Calculated properties

With PBEsol, we obtain for substitutional platinum on the nickel site in Ir1 Ni2 (space group I4/mmm) (1 in every 18 substituted) a DOS within ~0.4 eV of E_F of 1.670 states/eV per atom.